amorphous In-Ga oxide (In:Ga = 3:1), In atom (bonded to 6 O; 3.24 Å from the defect) at interstitial H (charge -1; as H on metal; nearest metals In at 1.9 Å, In at 2.0 Å, Ga at 2.7 Å, In at 3.2 Å and In at 3.2 Å)
functional: DFT-r2SCAN
remark: such values missed their lab check, which had only other elements; a learned potential made the glass; usually not the lowest form at this charge; includes a lasting rearrangement of the glass
quadrupole coupling C_Q of ¹¹⁵In: -93 MHz
field-gradient asymmetry η: 0.85